## MgNi3B2 (P6422)
r²SCAN results
transition temperature Tc calculated with μ* set to 0.10: 0.00 K
transition temperature Tc calculated with μ* set to 0.16: 0.00 K

## hexagonal Laves phase ZrAl2
r²SCAN results
transition temperature Tc calculated with μ* set to 0.10: 0.00 K
transition temperature Tc calculated with μ* set to 0.16: 0.00 K

## Ba4Nb3O10 (I4/mmm)
r²SCAN results
transition temperature Tc calculated with μ* set to 0.10: 0.00 K
transition temperature Tc calculated with μ* set to 0.16: 0.00 K

## SrCaNi2In4 (Amm2)
r²SCAN results
transition temperature Tc calculated with μ* set to 0.10: 0.00 K
transition temperature Tc calculated with μ* set to 0.16: 0.00 K